{"formula": "Cu2SrGeS4 (0 0 1)", "sg": "I-42m", "xc": "r²SCAN", "remark": "may be polar", "surface energy [J/m2]": 0.90}
{"formula": "FeSi-type ZrSb", "xc": "r²SCAN", "bulk modulus [GPa]": 110}
{"formula": "MgAg6Al3", "sg": "P21/m", "xc": "r²SCAN", "density [g/cm³]": 7.50, "energy above competing phases [meV/atom]": 28, "cohesive energy [eV/atom]": 3.04, "states at Fermi level [per eV per atom]": 0.22}
{"formula": "ordered In0.75Ga1.25O3", "sg": "Ia-3d", "case": "interstitial carbon atom", "xc": "r2SCAN, against HSE06's band edges", "defect's deepest level, from the nearer band edge [eV]": 0.82}
{"formula": "Sn2Cd2Sb3P", "sg": "C2", "xc": "HSE", "calculated least direct gap [eV]": 0.34, "calculated band gap with spin-orbit coupling [eV]": 0.20}
{"formula": "Al2Ca3Ge2", "sg": "Immm", "xc": "r²SCAN", "energy of the cheapest swap of two unlike atoms [eV]": 0.71}
{"formula": "eta-carbide-type Pd2Zr4O (1 1 0)", "xc": "GGA-PBEsol", "surface energy [J/m2]": 1.94}
{"formula": "CdNb2O6", "sg": "Pbcn", "case": "(310) surface", "xc": "r²SCAN", "surface energy [J/m2]": 1.08}
{"formula": "Ta8Ba2O11", "sg": "I4/mmm", "xc": "r²SCAN", "volume [Å³/atom]": 13.6}
{"formula": "Cd2Ge2As3P", "sg": "C2", "xc": "r2SCAN+rVV10", "volume [Å³/atom]": 24.2}
{"formula": "β-gallium oxyhydroxide (0 1 0)", "xc": "r²SCAN", "ionization potential [eV]": 5.52}
{"formula": "Ca3SbBr3", "sg": "Pm-3m", "xc": "r2SCAN+rVV10", "density [g/cm³]": 3.58, "energy above competing phases [meV/atom]": -6, "cohesive energy [eV/atom]": 3.91}
{"formula": "MgPb2Ba3O8", "sg": "Pm", "xc": "DD-r2SCANH with spin-orbit coupling", "excess of the least direct gap over the band gap by DD-r2SCANH [eV]": 0.16}
{"formula": "In2Cs8O7", "sg": "P21/c", "xc": "r²SCAN", "volume [Å³/atom]": 26.5}
{"formula": "ScMnGe2", "sg": "Pbam", "case": "(001) surface", "xc": "r²SCAN", "work function [eV]": 4.89}
{"formula": "Pd4Th3 (02-21)", "sg": "R-3", "xc": "r2SCAN+rVV10", "work function [eV]": 3.21}